Relaxed structures from a DFT study of interstitial F in Zn2SnO4 (P4122)

They can include metastable forms and reference structures, such as a clean host or a free molecule. Learned potentials proposed many of the starting structures, and made any amorphous part.

A periodic cell (FO64Sn16Zn32, charge +3, net moment 2 μB), relaxed in HSE06 with forces of up to 0.32 eV/Å left:
113
Lattice="6.133 6.133 -8.6148 6.133 -6.133 -8.6148 -6.133 6.133 -8.6148" pbc="T T T"
Zn 4.692 6.153 -23.679
O 6 4.58 -23.596
O 4.489 3.194 -21.605
O 4.495 6.065 -21.559
O 7.717 3.186 -21.454
Zn 6.098 4.782 -21.543
Zn 4.564 7.678 -20.449
O 2.881 4.52 -19.522
O 6.186 4.52 -19.48
Sn 7.59 3.057 -19.392
O 6.124 1.633 -19.332
O 9.02 1.57 -19.28
O 2.945 1.654 -19.272
O 2.829 7.694 -19.167
Zn 4.553 3.723 -18.875
O 4.048 5.78 -17.632
O 1.514 0.081 -17.295
O 7.657 0.099 -17.287
O 1.565 2.93 -17.317
O 7.678 2.953 -17.325
O 1.42 9.165 -17.307
O 4.511 0.047 -17.151
O 10.642 0.094 -17.163
Sn 3.017 1.406 -17.207
Zn 6.097 1.375 -17.211
Sn 9.153 1.463 -17.218
O 5.151 5.716 -17.17
Sn 2.905 7.882 -17.169
O 4.51 2.868 -17.132
F 1.577 6.255 -17.122
Zn 7.665 4.587 -16.147
Zn 1.526 4.31 -15.953
O 3.156 1.614 -15.155
O 9.292 1.584 -15.162
O 3.229 7.64 -15.222
O -0.09 7.722 -15.163
Zn 4.724 0.025 -15.057
O -0.108 1.583 -15.116
O 6.016 1.599 -15.123
Sn -1.495 3.057 -15.058
Sn 4.659 3.083 -15.065
Zn -1.41 6.13 -15.09
Sn -1.481 9.208 -15.054
O 6.034 -1.553 -15.023
O 9.302 -1.579 -14.989
O -0.118 4.55 -15.004
O 3.204 4.601 -14.973
O 6.006 4.607 -15.004
Zn 4.779 6.215 -14.785
Zn 1.508 1.541 -13.98
Zn 7.647 1.57 -14.029
Zn 1.467 7.674 -13.953
O 4.516 -2.927 -12.995
Sn 9.134 -1.439 -12.962
O 4.523 -0.071 -12.975
O -1.643 3.183 -12.991
O 4.51 3.213 -13.004
O -1.609 6.025 -12.999
Sn 3.023 -1.426 -12.904
Zn 6.087 -1.382 -12.91
O 7.661 -0.054 -12.9
Zn -0.042 4.726 -12.908
Sn 3.024 4.687 -12.886
Zn 6.095 4.723 -12.887
O 1.531 6.054 -12.863
O 4.514 6.067 -12.86
O 7.64 -2.921 -12.838
O 1.534 -0.061 -12.839
O 1.543 3.202 -12.829
O 7.664 3.195 -12.828
Zn 4.507 1.554 -11.854
Zn -1.592 7.605 -11.914
Zn 4.537 7.72 -11.778
Zn 7.453 0.057 -10.906
Sn 7.517 -3.052 -10.768
O 2.901 -1.568 -10.848
O 6.205 -1.512 -10.774
Sn 1.41 3.071 -10.775
Sn 7.484 3.115 -10.8
O -3.252 4.53 -10.849
O 0.037 4.561 -10.819
O 2.876 4.55 -10.848
O 6.133 4.584 -10.814
Zn 1.336 6.143 -10.755
O 6.177 -4.542 -10.697
Zn 1.338 0.002 -10.728
O 2.884 1.589 -10.663
O 6.167 1.58 -10.688
O 0.007 1.581 -10.621
Zn 4.548 -1.548 -9.672
Zn -1.58 4.639 -9.728
Zn 4.506 4.624 -9.675
Zn 5.963 1.52 -8.655
O 1.593 2.993 -8.701
Zn 6.074 -4.732 -8.603
O 1.526 0.123 -8.632
O 4.545 0.094 -8.562
Sn 3.045 1.452 -8.608
O 4.512 -3.192 -8.509
Zn 0.131 1.651 -8.529
O -1.584 2.911 -8.507
O 4.492 2.965 -8.508
Zn 1.535 4.64 -7.531
Zn -4.665 4.69 -7.466
O -0.112 1.585 -6.517
O 3.178 1.589 -6.546
O 3.164 -1.587 -6.359
Sn -1.452 3.111 -6.41
O -2.981 4.516 -6.361
Zn 1.565 1.557 -5.351
Sn 3.018 -1.454 -4.306
O 1.535 -0.072 -4.236
Zn 1.323 0.013 -2.154

A periodic cell (FO64Sn16Zn32, charge +3), relaxed in DD-RSH-CAM with forces of up to 0.21 eV/Å left:
113
Lattice="6.133 6.133 -8.6148 6.133 -6.133 -8.6148 -6.133 6.133 -8.6148" pbc="T T T"
Zn 4.685 6.134 -23.688
O 5.995 4.552 -23.618
O 4.475 3.195 -21.626
O 4.494 6.039 -21.578
O 7.713 3.201 -21.454
Zn 6.093 4.754 -21.55
Zn 4.581 7.655 -20.454
O 2.83 4.54 -19.538
O 6.188 4.531 -19.487
Sn 7.556 3.056 -19.421
O 2.865 1.577 -19.293
O 6.164 1.595 -19.338
O 9.011 1.59 -19.271
O 2.883 7.641 -19.199
Zn 4.505 4.218 -18.595
O 7.684 2.959 -17.362
O 1.508 0.06 -17.277
O 7.653 0.126 -17.277
O 1.545 2.909 -17.34
O 1.563 9.014 -17.294
O 4.506 0.066 -17.163
O 10.628 0.115 -17.159
Sn 2.993 1.385 -17.249
Zn 6.074 1.409 -17.245
Sn 9.149 1.471 -17.223
O 4.446 2.86 -17.169
Sn 3.069 7.665 -17.197
O 4.092 5.763 -17.141
F 1.586 6.199 -17.136
O 5.445 5.566 -16.916
Zn 1.482 10.736 -16.108
Zn 1.465 4.336 -16
O 5.701 4.936 -15.665
O 3.122 1.594 -15.191
O 9.267 1.604 -15.177
O 3.183 7.725 -15.183
Zn 4.719 0.054 -15.068
O -0.141 1.582 -15.117
O 5.975 1.732 -15.148
Sn -1.514 3.046 -15.052
Sn 4.515 3.089 -15.141
Zn -1.429 6.139 -15.069
O -0.115 7.712 -15.137
O 3.162 -1.585 -14.978
O 9.307 -1.594 -14.989
O 6.02 -1.522 -15.045
O -0.158 4.539 -14.986
Sn -1.487 9.194 -15.045
O 3.098 4.537 -14.905
Zn 4.583 6.376 -14.704
Zn 1.476 1.523 -13.982
Zn 7.622 1.586 -14.025
Zn 1.459 7.684 -13.954
O 4.589 3.298 -13.094
O 4.512 -2.912 -13.025
Sn 9.137 -1.454 -12.967
O 4.522 -0.063 -12.994
O -1.673 3.186 -13.002
O -1.659 6.028 -12.972
Sn 3.03 -1.43 -12.919
Zn 6.088 -1.398 -12.934
O 1.541 -0.084 -12.853
O 7.659 -0.075 -12.935
Zn -0.075 4.737 -12.89
Sn 2.981 4.665 -12.867
O 1.524 6.04 -12.856
O 7.656 -2.932 -12.836
O 1.554 3.174 -12.797
O 7.635 3.212 -12.79
O 4.493 6.032 -12.828
Zn 6.024 4.724 -12.656
Zn 4.567 1.551 -11.859
Zn -1.598 7.653 -11.863
O 2.899 -1.586 -10.874
Zn 7.475 0.028 -10.933
O -3.241 4.51 -10.855
Sn 7.517 -3.074 -10.782
O 6.206 -1.544 -10.809
Zn 1.359 -0.002 -10.764
Sn 1.415 3.055 -10.759
O 0.057 4.54 -10.815
O 2.889 4.533 -10.846
O 6.173 -4.556 -10.702
O 2.941 1.635 -10.681
O 6.214 1.569 -10.687
Sn 7.567 3.057 -10.739
O 6.195 4.531 -10.699
Zn 1.338 6.138 -10.748
O 0.045 1.565 -10.626
Zn 4.566 -1.534 -9.695
Zn -1.564 4.613 -9.715
Zn 4.514 4.622 -9.635
O 1.654 0.149 -8.701
O 1.613 2.964 -8.706
Zn 6.072 -4.733 -8.6
O 4.587 0.111 -8.565
Sn 3.118 1.49 -8.643
Zn 6.046 1.521 -8.613
O 4.481 -3.176 -8.494
Zn 0.161 1.561 -8.504
O -1.556 2.87 -8.504
O 4.543 2.963 -8.492
Zn 1.786 -1.518 -7.746
Zn 1.538 4.637 -7.542
O 3.175 1.589 -6.575
O -0.151 1.614 -6.488
Sn -1.466 3.154 -6.447
O 3.147 -1.598 -6.35
Zn 1.539 1.542 -5.367
Sn 2.993 -1.461 -4.303
O 1.46 -0.143 -4.277
Zn -1.606 1.618 -3.15
Zn 1.349 0.004 -2.128
